Calculated properties

Ba3ScO in Pm-3m
functional: vdW-DF
volume: 36 Å³ per atom

ordered NaSe0.5S0.5 in P6_3mc
functional: LDA
energy of formation: -0.9 eV per atom

Mg4ScZn5 in P4/mmm, neutral vacant Sc site, 40-atom cell, from the pure elements
functional: r2SCAN
remark: doubtful
defect formation energy: 1.7 eV

NiZnAs in P4/nmm, (001) surface, 11.0 Å film
functional: PBEsol
work function: 4.5 eV

Y2ScGa9 in P4/mmm, substitutional Lu impurity at the Y site, 1 in 4
functional: HSE06
density of states within about 0.4 eV of the Fermi level: 0.327 states/eV per atom

CdGa2SnAs4 in I-42m, substitutional Bi impurity at the Sn site, 1 in 5
functional: r2SCANh
largest spin moment on one atom: 0.030 μB

Nb2Co in I4/mcm, (101) surface, 9.6 Å film
functional: r2SCAN+rVV10
density of states within about 0.2 eV of the Fermi level: 1.059 states/eV per atom

PbGeI4 in C2/m, substitutional Al impurity at the Pb site, 25% Al
functional: LDA
net spin moment of the cell: 0.997 μB
largest spin moment on one atom: 0.199 μB

Y2Sc3In2N7 in I4mm, C substituting for N (next to 1 In and 5 Sc), 7.14% C
functional: HSE06
remark: doubtful: the moment doesn't fit the electron count, so bands are partly filled on this k-mesh
calculated widest gap near the Fermi level: 0.220 eV
calculated gap between filled and empty levels: 0.000 eV
net spin moment of the cell: 0.555 μB
largest spin moment on one atom: 0.169 μB

LaCoGe2 in Cmcm
functional: PET-OMat-S (machine-learned potential)
energy of formation: -0.7 eV per atom

HfMn in Fd-3m
functional: PBEsol
lattice constant a: 11.44 Å
experiment: a = 11.812 Å (Ti2Ni type)

Mg2TiPd9 in P4/mmm, substitutional Sc impurity at the Ti site, 1 in 4
functional: PBEsol
density of states within about 0.4 eV of the Fermi level: 0.843 states/eV per atom

Mg7In2Ga2 (100) surface in C2/m, 6.8 Å film
functional: HSE06
remark: doubtful: it includes the strain energy of another functional's geometry
surface energy: 0.7 J/m²

ZnB2C8N8 in P-3m1, nanosheet, 2 layers
functional: r2SCAN+D4
electron affinity: 4.8 eV

CaPtAuAl2 (100) surface in P4/nmm, 6.4 Å film
functional: r2SCAN
calculated band gap: 0.0 eV

RuSn2 (100) surface in I4/mcm, 12.7 Å film
functional: HSE06
remark: doubtful: it includes the strain energy of another functional's geometry
surface energy: 1.3 J/m²